Simulation summary

Task: estimate the HSE06 + SOC result for electron carriers in BiSbTe2S (R3m, no. 160).
Answer: S at carrier concentration 1e+18 cm⁻³ and T = 600 K -93 μV K⁻¹, S at carrier concentration 1e+19 cm⁻³ and T = 600 K -145 μV K⁻¹ and S at carrier concentration 1e+20 cm⁻³ and T = 600 K -77 μV K⁻¹

Q: What does HSE06 + SOC give for hole carriers in Na2SrMg(PO4)2 (C2/c, no. 15) (remark: The holes are so heavy that they may hop rather than move in bands, which the calculation assumes)?
A: The S at carrier concentration 1e+18 cm⁻³ and T = 600 K is 826 μV K⁻¹, the S at carrier concentration 1e+19 cm⁻³ and T = 600 K is 627 μV K⁻¹, the S at carrier concentration 1e+20 cm⁻³ and T = 600 K is 429 μV K⁻¹ and the S at carrier concentration 1e+21 cm⁻³ and T = 600 K is 234 μV K⁻¹.